First-principles data

Compound	Case	Functional	Remark	Result
pyridine adsorbed on GaN(10-10), with one OH on each top Ga and one H on each top N	undissociated, 1.01 molecules/nm²	r²SCAN+rVV10	not checked against measurements	adsorption energy (negative if bound) -0.66 eV
AlH3(N(CH3)3) adsorbed on Al/Ni-terminated NiAl(110) precovered with 2.4 dmap per nm²	1.64 nm² cell, dmap: 1-dimethylamino-2-propoxide	optB88-vdW//rev-vdW-DF2	the same calculation in rev-vdW-DF2 missed its lab check on clean surfaces; the layer has a lower arrangement that the search missed	adsorption energy E_ads (negative = bound) -1.78 eV
TiI4 on Al-terminated γ-TiAl(110) with 8.8 H nm⁻² preadsorbed	in-plane cell area 1.37 nm²	rev-vdW-DF2	this method missed its lab check on clean surfaces	adsorption energy E_ads (negative = bound) -2.63 eV
Mo(CO)6 adsorbed on Si-terminated tetragonal MoSi2(112) precovered with 8.5 CO per nm²	1.65 nm² cell	RPBE//rev-vdW-DF2	the same calculation in rev-vdW-DF2 missed its lab check on clean surfaces; the surface itself rearranges; the layer rearranges into a lower form than its reference; an adsorbed state may be short-lived; may include a further rebuilding of the surface; the layer is metastable	adsorption energy E_ads (negative = bound) 2.99 eV; ΔΔE_ads vs. clean surface (positive = weaker binding) 1.98 eV
Si2Cl6 on pristine hexagonal wurtzite ZnO(10-10)	undissociated, 0.75 molecules/nm²	ωB97M-V//r²SCAN+rVV10	not checked against measurements; at best metastable, as a reacted form is lower in r2SCAN+rVV10	adsorption energy (negative if bound) -2.41 eV
CH3CH(CH3)OH adsorbed on Mo(110) already carrying 2.7 CH2CHCH2 adsorbates per square nanometre	in-plane cell area 1.12 nm²	RPBE//rev-vdW-DF2	the same calculation in rev-vdW-DF2 missed its lab check on clean surfaces	adsorption energy E_ads (negative = bound) 0.24 eV; ΔΔE_ads vs. clean surface (positive = weaker binding) 0.37 eV
Ru(CH2CHCHCH2)(CO)3 on Ru(0001) with 10.1 preadsorbed O atoms per nm²	in-plane cell area 1.59 nm²	optB88-vdW//rev-vdW-DF2	the same calculation in rev-vdW-DF2 missed its lab check on clean surfaces; a ligand is bound by another atom than usual	adsorption energy E_ads (negative = bound) -1.47 eV; ΔΔE_ads vs. clean surface (positive = weaker binding) 2.53 eV
cod adsorbed on Al/Cu-terminated θ-CuAl2(101)	cod: 1,5-cyclooctadiene	r²SCAN+rVV10//rev-vdW-DF2	the same calculation in rev-vdW-DF2 missed its lab check	adsorption energy E_ads (negative = bound) -0.70 eV; energy of formation from CH4(g) and H2(g) 8.51 eV